DFT results

r2SCAN+rVV10 gives Cd5TeS4 (space group I-4m2) a calculated band gap of 0.9 eV. Measurements on CdS0.8Te0.2 (alloy) find an optical gap of 2.0 eV (film, direct allowed transition, Tauc plot). r2SCAN meta-GGA predicts that Rb3VO(CO3)(O2)2 (space group Cm) (remark: without LO-TO splitting) has a maximum zone-center phonon frequency (no LO-TO splitting) of 1575 cm⁻¹. r2SCAN meta-GGA gives LaScS3 (space group Pnma) a one-dimensional r.m.s. amplitude of vibration of lanthanum atoms at 298 K of 0.098 angstrom, a one-dimensional r.m.s. amplitude of vibration of scandium atoms at 298 K of 0.086 angstrom and a one-dimensional r.m.s. amplitude of vibration of sulfur atoms at 298 K of 0.096 angstrom. r2SCAN meta-GGA gives Ba3SnSb2O9 (space group No. 164) an E_f of -2.3 eV/atom. r2SCAN+rVV10 gives Sr4SbAsO (space group No. 107) a one-dimensional r.m.s. amplitude of vibration of strontium atoms at 0 K of 0.046 angstrom, a one-dimensional r.m.s. amplitude of vibration of antimony atoms at 0 K of 0.040 angstrom, a one-dimensional r.m.s. amplitude of vibration of arsenic atoms at 0 K of 0.046 angstrom and a one-dimensional r.m.s. amplitude of vibration of oxygen atoms at 0 K of 0.061 angstrom. r2SCAN meta-GGA gives Hf5Al2C3 (space group No. 166) a calculated band gap with SOC of 0.00 eV. r2SCAN meta-GGA gives BaSn(PO4)2 (space group No. 147) (at 600 kelvin) a median heat-carrier MFP of 4.5 nm, a median heat-carrier speed of 2.5 km s⁻¹ and a median heat-carrier lifetime of 1.9 ps. r2SCAN and HSE06 predicts that double perovskite LiPr2OsO6 has a frequency of the highest polar LO mode of 689 cm⁻¹.